Calculated properties

| Crystal | Symmetry | Method | Single-crystal elastic constant C44 [GPa] | VRH Poisson's ratio | Longitudinal sound velocity v_l (polycrystalline) [km/s] | Shear sound speed (polycrystalline) [km/s] | Debye temperature from elastic wave velocities [K] |
|---|---|---|---|---|---|---|---|
| Cd2YSbO6 | R3 | MACE-MPA-0 (machine-learned potential) | 62.10 | 0.315 | 5.806 | 3.019 | 421.1 |
| half-Heusler TiIrAs | F-43m | PBEsol | 81.64 | 0.341 | 5.162 | 2.535 | 330.3 |